LDA gives cubic perovskite CsCdBr3 in Pm-3m a m$_e$* of 0.14 m₀.
LDA gives Sn$_2$SrPbO$_6$ in P4/mmm, #123 a m$_e$* of 0.25 m₀.
PBE gives ZrSiC$_2$ in P3m1, #156 (remark: doubtful) a m$_e$* of 0.54 m₀.
PBE+D3(BJ) predicts that ZrCl4 in P2/c (-3% uniaxial strain along [010]) (remark: doubtful) has a m$_e$* of 3.03 m₀.